Computed values

An O atom (bonded to 4 Zn; 3.50 Å from the defect) at an O vacancy (charge 0; the missing O was bonded to 1 In and 3 Zn; nearest metals Zn at 1.6 Å, Zn at 1.7 Å, In at 2.2 Å, Zn at 2.6 Å and Zn at 3.1 Å) in amorphous In-Zn-O with In:Zn = 1:5 was studied in DFT (r2SCAN) (remark: such values missed their lab check; a learned potential made the glass), where its ¹⁷O quadrupole coupling constant (C_Q) equals -2.65 MHz and its EFG asymmetry parameter η equals 0.33.
An O atom (bonded to 2 In, 1 Ga and 1 Zn at 1.98 to 2.23 Å) in amorphous InGaZnO4 (defect-free, quenched sample 6) was studied in DFT (r2SCAN) (remark: such values missed their lab check; a learned potential made the glass), where its ¹⁷O quadrupole coupling constant (C_Q) equals -3.03 MHz and its EFG asymmetry parameter η equals 0.56.
Within HSE06 on r2SCAN geometries, an O atom (bonded to 3 Ga at 1.88 to 1.96 Å) in non-crystalline In–Ga–Zn oxide with [In]:[Ga]:[Zn] = 1:3:2 (defect-free, quenched sample 4) (remark: such values missed their lab check; a learned potential made the glass) is found to have a ¹⁷O quadrupole coupling constant (C_Q) of 4.73 MHz.
Within LAK on r2SCAN geometries, an O atom (bonded to 1 Ga and 3 Zn; 2.95 Å from the defect) at an O vacancy (charge 0; the missing O was bonded to 2 Ga and 1 Zn; nearest metals Ga at 1.4 Å, Ga at 1.6 Å, Zn at 1.7 Å, Zn at 3.3 Å and Zn at 3.4 Å) in amorphous Ga-Zn-O with Ga:Zn = 1:5 (remark: such values missed their lab check; a learned potential made the glass) is found to have a ¹⁷O quadrupole coupling constant (C_Q) of -3.12 MHz.
Within DFT (r2SCAN), an O atom (bonded to 3 In and 1 Ga; 3.12 Å from the defect) at an O vacancy holding one H (charge -1; as H on metal; the missing O was bonded to 2 In and 1 Ga; nearest metals Ga at 2.0 Å, In at 2.7 Å, In at 3.0 Å, In at 3.1 Å and In at 3.4 Å) in non-crystalline In–Ga–Zn oxide with [In]:[Ga]:[Zn] = 10:1:1 (remark: such values missed their lab check; a learned potential made the glass; it may ionize in a larger cell; metals trap two of the electrons, and in HSE06 such forms are almost never as stable as charge +1; includes a lasting rearrangement of the glass) is found to have a ¹⁷O quadrupole coupling constant (C_Q) of 3.67 MHz and an EFG asymmetry parameter η of 0.66.
Within LAK on r2SCAN geometries, an O atom (bonded to 2 In and 1 Zn; 3.37 Å from the defect) at an O vacancy holding two H (charge +2; as one H on metal and a hydroxyl; the missing O was bonded to 4 In; nearest metals In at 2.0 Å, In at 2.3 Å, In at 2.4 Å, In at 2.7 Å and In at 3.6 Å) in non-crystalline In–Ga–Zn oxide with [In]:[Ga]:[Zn] = 2:1:1 (remark: such values missed their lab check; a learned potential made the glass; the sign means little, as η is near 1) is found to have a ¹⁷O quadrupole coupling constant (C_Q) of -3.36 MHz.
An O atom (bonded to 2 In and 1 Ga; 3.63 Å from the defect) at interstitial H (charge +1; as a hydroxyl; nearest metals Zn at 2.5 Å, Zn at 2.6 Å, In at 2.8 Å, Zn at 2.9 Å and Zn at 3.0 Å) in non-crystalline In–Ga–Zn oxide with [In]:[Ga]:[Zn] = 2:1:2 was studied in DFT (r2SCAN) (remark: such values missed their lab check; a learned potential made the glass), where its ¹⁷O quadrupole coupling constant (C_Q) equals 5.37 MHz and its EFG asymmetry parameter η equals 0.78.
An O atom (bonded to 3 In and 1 Zn at 2.06 to 2.27 Å) in amorphous In-Ga-Zn oxide (In:Ga:Zn = 3:2:1) (defect-free, quenched sample 2) was studied in HSE06 on r2SCAN geometries (remark: such values missed their lab check; a learned potential made the glass), where its ¹⁷O quadrupole coupling constant (C_Q) equals 2.75 MHz.
An O atom (bonded to 2 In and 2 Zn; to 3 In and 1 Zn without the defect; 2.53 Å from the defect) at an O vacancy holding one H (charge -1; as H on metal; the missing O was bonded to 3 In and 1 Zn; nearest metals In at 1.7 Å, In at 2.1 Å, In at 2.5 Å, In at 2.7 Å and Zn at 3.7 Å) in non-crystalline In–Ga–Zn oxide with [In]:[Ga]:[Zn] = 3:1:2 was studied in DFT (r2SCAN) (remark: such values missed their lab check; a learned potential made the glass; it may ionize in a larger cell; metals trap two of the electrons, and in HSE06 such forms are almost never as stable as charge +1), where its ¹⁷O quadrupole coupling constant (C_Q) equals 2.76 MHz and its EFG asymmetry parameter η equals 0.11.
An O atom (bonded to 2 In, 1 Ga and 1 Zn; 3.30 Å from the defect) at interstitial H (charge +1; as a hydroxyl; nearest metals Ga at 2.4 Å, In at 2.6 Å, In at 2.6 Å, In at 2.9 Å and Ga at 3.2 Å) in non-crystalline In–Ga–Zn oxide with [In]:[Ga]:[Zn] = 4:1:1 was studied in HSE06 on r2SCAN geometries (remark: such values missed their lab check; a learned potential made the glass), where its ¹⁷O quadrupole coupling constant (C_Q) equals 1.51 MHz.
An O atom (bonded to 3 In; 2.57 Å from the defect) at an O vacancy (charge 0; the missing O was bonded to 4 In; nearest metals In at 1.7 Å, In at 2.2 Å, In at 2.3 Å, In at 2.6 Å and Zn at 3.1 Å) in amorphous In-Zn-O with In:Zn = 1:1 was studied in HSE06 on r2SCAN geometries (remark: such values missed their lab check; a learned potential made the glass; includes a lasting rearrangement of the glass), where its ¹⁷O quadrupole coupling constant (C_Q) equals 5.15 MHz.
Within DFT (r2SCAN), an O atom (bonded to 3 In and 1 Zn; 2.65 Å from the defect) at an O vacancy (charge 0; the missing O was bonded to 2 In and 2 Zn; nearest metals Zn at 1.7 Å, Zn at 1.8 Å, In at 2.4 Å, In at 2.7 Å and Zn at 2.7 Å) in amorphous In-Ga-Zn oxide (In:Ga:Zn = 5:1:3) (remark: such values missed their lab check; a learned potential made the glass; the sign means little, as η is near 1) is found to have a ¹⁷O quadrupole coupling constant (C_Q) of 1.61 MHz and an EFG asymmetry parameter η of 0.95.